Formula; Symmetry; System; Theory; Remark; Result
monoclinic Ti39S40; No. 8; -; DFT (PBEsol); -; V/N 14.4 Å3/atom
trigonal Sc3Pb2N2; No. 164; -; DFT (r2SCAN); -; bulk modulus B 91 GPa
monoclinic MnPd4Cd3; No. 11; -; DFT (r2SCAN); -; "crystal density 10.33 g/cm³; energy above the lowest-energy combination of other phases 23 meV atom⁻¹; atomisation energy per atom 3.31 eV atom⁻¹; electronic DOS g(E_F) 0.24 per eV per atom"
AsO; P3m1; -; r²SCAN+rVV10; -; bulk modulus B 8 GPa
Ba2Al9; Cmcm; -; DFT (r2SCAN); -; "crystal density 3.40 g/cm³; energy above the lowest-energy combination of other phases 26 meV atom⁻¹; atomisation energy per atom 3.54 eV atom⁻¹; electronic DOS g(E_F) 0.30 per eV per atom"
trigonal Zr6C5As2; No. 164; -; DFT (r2SCAN); -; formation energy -0.90 eV atom⁻¹
monoclinic Fe2W2MoO12; No. 14; -; r²SCAN+U; -; surface oxygen vacancy formation energy 3.60 eV
LiNbO3-type PbNiO3; -; -; hybrid DFT (HSE06); -; V/N 11.7 Å3/atom
monoclinic Au8Ge7P9; No. 7; -; DFT (r2SCAN); -; "crystal density 8.21 g/cm³; atomisation energy per atom 3.68 eV atom⁻¹; electronic DOS g(E_F) 0.123 per eV per atom"
CsAlTaSi2N5; P3; -; r²SCAN+rVV10; -; V/N 18.3 Å3/atom
rhombohedral Tl8TiO6; No. 148; (02-21) slab; r²SCAN+rVV10; perhaps lowered by a distortion; E_surf 0.33 J/m2
tetragonal Pt2CuAl; No. 123; (111) slab; DFT (r2SCAN); -; E_surf 1.71 J/m2
trigonal LiLa3Mg2Ag3As6; No. 157; neutral Mg vacancy (VMg), in the magnesium-rich limit; DFT (r2SCAN); -; ΔE_f 3.44 eV
monoclinic Se6S; No. 5; H interstitial defect (H_{i}); the study of a defect (r²SCAN+rVV10, against HSE06's band edges); -; defect formation energy at mid-gap under the most favorable growth conditions 1.26 eV
triclinic Hf3NbSi6As2; No. 2; -; DFT (r2SCAN); -; "crystal density 7.90 g/cm³; energy above the lowest-energy combination of other phases 34 meV atom⁻¹; atomisation energy per atom 5.56 eV atom⁻¹; electronic DOS g(E_F) 0.17 per eV per atom"
Tl2Ti4O9; C2/m; -; hybrid DFT (HSE06); -; calculated minimum direct energy gap 4.06 eV
hexagonal BaPd3Cu2; No. 191; neutral Pd vacancy (VPd); r²SCAN with the RPA's correction; -; palladium vacancy energy E_vac with the random-phase approximation (RPA) correction 1.70 eV
orthorhombic Ir3Sb2Te9; No. 63; -; DFT (r2SCAN); -; net magnetic moment μ 0.00 μB/atom
monoclinic BaCuN; No. 15; -; DFT (r2SCAN); -; "crystal density 5.76 g/cm³; energy above the lowest-energy combination of other phases -37 meV atom⁻¹; atomisation energy per atom 4.06 eV atom⁻¹; electronic DOS g(E_F) 0.02 per eV per atom"
tetragonal Cu4Te2BrCl; No. 121; -; DFT (r2SCAN); -; "crystal density 5.63 g/cm³; energy above the lowest-energy combination of other phases 33 meV atom⁻¹; atomisation energy per atom 3.11 eV atom⁻¹; electronic DOS g(E_F) 0.30 per eV per atom"
tetragonal NaCoGa6; No. 123; -; DFT (r2SCAN); -; net magnetic moment μ 0.00 μB/atom
Na3InGa2O6; C2/m; -; r²SCAN+rVV10; -; net magnetic moment μ 0.00 μB/atom
monoclinic YPd4Cu6Au2; No. 8; (100) slab, alternate slab termination; DFT (r2SCAN); -; E_surf 1.40 J/m2
scheelite LuVO4; -; -; r²SCAN+U; -; formation energy -3.16 eV atom⁻¹
Li3Ir8Ge5; Pm-3m; -; DFT (PBEsol); -; net magnetic moment μ 0.00 μB/atom
triclinic Bi15CuTi15MoO56; No. 1; -; hybrid DFT (HSE06); -; calculated band gap including spin-orbit coupling 1.64 eV
HfV4O12; R3c; -; hybrid DFT (HSE06); -; formation energy -2.59 eV atom⁻¹
trigonal Si16O31; No. 149; -; r²SCAN+rVV10, with faces that a learned potential relaxed and DFT didn't; -; energy of formation of a 5 nm nanocrystal based on surface slabs optimised with an ML potential instead of DFT -2.818 eV atom⁻¹
hexagonal GaTiV2N2; No. 194; -; DFT (r2SCAN); -; "crystal density 6.18 g/cm³; energy above the lowest-energy combination of other phases -29 meV atom⁻¹; atomisation energy per atom 5.66 eV atom⁻¹; electronic DOS g(E_F) 0.30 per eV per atom"
rhombohedral ThMn6Pt21; No. 148; -; DFT (r2SCAN); -; net magnetic moment μ 1.02 μB/atom
monoclinic K3Co12Ge2As34; No. 12; -; DFT (r2SCAN); -; V/N 16.8 Å3/atom
orthorhombic TlNbO3; No. 38; (010) slab; DFT (r2SCAN); -; E_surf 0.53 J/m2